Calculated properties

rhombohedral Na2SrGeI6 (R3); DFT-HSE06 (remark: doubtful: it includes the strain energy of another functional's geometry); formation energy per atom -1.27 eV per atom
orthorhombic InGaAlP3 (Imm2); PET-OMAD-S+D3(BJ) (machine-learned potential); VRH shear modulus G 36.39 GPa; Young's modulus (Voigt–Reuss–Hill average) 94.84 GPa; Voigt-Reuss-Hill Poisson ratio ν_VRH 0.303; Vickers hardness (empirical model) 5.495 GPa; longitudinal acoustic velocity (polycrystalline average) 5.706 km s⁻¹; transverse sound velocity v_t of the polycrystalline aggregate 3.033 km s⁻¹